Computed values

formula	case	functional	remark	segregation energy from its most stable site in bulk Mo (negative if bound) (most stable site) [eV]
O at the symmetric Σ3 (111)[1-10] tilt GB in body-centered cubic Mo	GB solute coverage = 1.45 atoms nm⁻²	DFT (PBEsol)	the same calculation in r2SCAN missed its lab check	-2.56